Calculated properties

Calculations on a complex of a substitutional tungsten impurity at the hafnium site and a missing oxygen atom (W_Hf–v_O) in monoclinic hafnia (space group P2_1/c) (charge 0, spin 1, on the O site with 4 Hf at a mean 2.20 Å, about C1 symmetry, nucleus: Hf with 7 O at 2.04 to 2.27 Å, 3.33 Å from the atom with the most spin) with PBEsol on HSE06 geometries (remark: hardly checked against measurements for such a metal; the isotropic part lacks core polarization) yield an A_iso(¹⁷⁷Hf) of 6.53 MHz and a ¹⁷⁷Hf dipolar HFC A_dip (A∥ = A_iso + 2A_dip) of 0.27 MHz.